Q: What does r2SCAN give for CaSiN$_{2}$ (I$\bar{4}$2d) (metal: Ca)?
A: The reduction limit against Ca is 0.26 V, the capacity for Ca of the first step of reduction is 557 mAh/g, the oxidation limit against Ca is 1.25 V and the capacity for Ca of the first step of oxidation is 334 mAh/g.